Formula	Case	Theory	Remark	Total energy relative to the wurtzite structure [meV per formula unit]
rock salt AlN with Ca on 8.33% of the cation sites and Zr on 8.33% of the cation sites	stress-free, one quasi-random Al40Ca4Zr4N48 cell	r²SCAN+rVV10	this method missed its lab check	282.6
Ca/V co-substituted AlN in the layered hexagonal phase, kept flat, with cation-site fractions of 8.33% and 4.17%, respectively	stress-free, one quasi-random Al42Ca4V2N48 cell	r²SCAN+rVV10	not checked against measurements	187.1